Computed values

We ran PBEsol on layered hexagonal GaN alloyed with B (8.33% of the cation sublattice), flat layers imposed (ε_xx = ε_yy = 0% referred to the wurtzite phase's (0001) plane, one SQS realization, Ga44B4N48) (remark: not checked against measurements) and found that its lattice constant a is 3.130 Å and its lattice constant c is 5.212 Å.

We ran LAK on r2SCAN geometries on an In atom (bonded to 6 O; to 5 O without the defect; 2.68 Å from the defect) at an O vacancy holding two H (charge +2; as one H on metal and a hydroxyl; the missing O was bonded to 3 Zn; nearest metals Zn at 1.8 Å, Zn at 2.2 Å, Zn at 2.5 Å, Zn at 3.2 Å and In at 3.7 Å) in InGaZnO4 quenched into the amorphous state at 270 K ps⁻¹ (remark: such values missed their lab check, which had only other elements; a learned potential made the glass) and found that its quadrupole coupling C_Q of ¹¹⁵In is 209 MHz.

We ran PBEsol on the close-packed step edges (alternating A/B) on the (0001) face of elemental ruthenium (Ru) in P63/mmc (non-reconstructed, one atomic layer in height) (remark: not checked against measurements; not converged with the slab's thickness or the k-mesh; not resolved from the numerical error) and found that its step-step repulsion coefficient A (in an energy per length of A/w² for terraces of width w) is 208 meV Å.

When a (301)-oriented surface of diplatinum silicide (Pt2Si) in I4/mmm (outer planes as cut: Si/Pt/Pt/Si at depths of 0.0/0.3/1.0/1.3 Å, axes: 4.0 × 4.0 × 6.0 Å) is calculated with rev-vdW-DF2 (remark: not checked against measurements), the surface energy (at mid-range chemical potentials) is 1.86 J/m², the surface energy (Si-poor limit) is 2.02 J/m² and the surface energy (Si-rich limit) is 1.70 J/m².